Computed values

HSE run on B2 CoFe (Pm-3m), -2% biaxial strain in the (111) plane finished: computed band gap = 0.0 eV; vs observed: unstrained CoFe (phase not stated): band gap = 0 eV (metallic, no gap)
HSE run on ordered In0.6Ga0.4P0.4Sb0.6 (C2, no. 5), -0.8% biaxial strain in the (010) plane finished: computed band gap = 0.8 eV
HISS run on La5Te (P4/mmm) finished: computed band gap = 0.0 eV
CAM-B3LYP run on MgSn3Se4 (Cmmm) finished: cell volume per atom = 27 Å³ per atom
PET-MAD-S 1.6 (machine-learned potential) run on Hf2SnN (R-3m, no. 166) (remark: without LO-TO splitting) finished: ω_max(Γ) = 512 cm-1
DFT-LDA run on BeZn2S3 (Imm2, no. 44) finished: computed band gap = 2.8 eV
HSE run on LiPdAu6 (I4/mmm) finished: electronic density of states near the Fermi level (within about 0.2 eV) = 0.233 states/eV per atom
mBEEF run on SrMgZn2H7F (Amm2) finished: m_h* (harmonic average over directions) = 0.731 m_0
PET-MAD-S 1.6 (machine-learned potential) run on In3PAs2 (P3m1, no. 156) finished: cell volume per atom = 27 Å³ per atom
MACE-MPA-0 (machine-learned potential) run on EuLaZn3In (P3m1) finished: G_H = 26.35 GPa, VRH-averaged elastic modulus E = 64.84 GPa, single-crystal elastic constant C11 = 94.86 GPa, single-crystal elastic constant C12 = 34.72 GPa, single-crystal elastic constant C13 = 22.44 GPa, single-crystal elastic constant C33 = 43.51 GPa
PET-OMAD-S+D3(BJ) (machine-learned potential) run on InGa3Al2N6 (Pmm2, no. 25) (remark: without LO-TO splitting) finished: ω_max(Γ) = 765 cm-1
DFT-LDA run on KCd4Sb3 (P4/mmm, no. 123) finished: cell volume per atom = 28 Å³ per atom
GGA-PBEsol run on Mg2Sc2Si2O (I4/mmm, no. 139) finished: computed band gap = 0.0 eV
r²SCAN run on Y2Sc2AlN5 (R3m) (remark: without LO-TO splitting) finished: ω_max(Γ) = 666 cm-1
BLYP run on La2CdSi (Fm-3m, no. 225) finished: cell volume per atom = 30 Å³ per atom
MACE-MPA-0 (machine-learned potential) run on K2CdO2 (I4/mmm, no. 139) finished: formation energy per atom = -1.2 eV per atom